Calculated properties

## regular Si-Si bond with added H and OH near the interface of Si4O5N2 on Si(001), 1.0 Å on the silicon side of interface no. 1
HSE06 results
remark: one site in one model; a lower structure may be missing; not checked against measurements
binding energy (positive if bound) relative to a free H atom and a free OH radical (charge 0 before and after): 5.80 eV
binding energy (positive if bound) relative to a free H atom and a free OH radical (Fermi level at the VBM of Si): 5.80 eV
binding energy (positive if bound) relative to a free H atom and a free OH radical (Fermi level at mid-gap of Si): 5.80 eV
binding energy (positive if bound) relative to a free H atom and a free OH radical (Fermi level at the CBM of Si): 5.80 eV